Simulation summary

tetragonal scheelite NaO4I by GW (G0W0@PBE) => calculated electronic band gap 4.33 eV
HfTa2C3 (space group No. 164) by MACE-MPA-0 (machine-learned potential) => volume per atom 11.5 Å^3/atom
MoW2S9 (space group No. 65), at 2 gigapascals by r2SCAN meta-GGA => volume per atom 27.0 Å^3/atom
Rb4GaVF12 (space group No. 164), -1.5% axial strain in the [0001] direction by DFT (PBEsol) (remark: doubtful) => static relative permittivity 6.7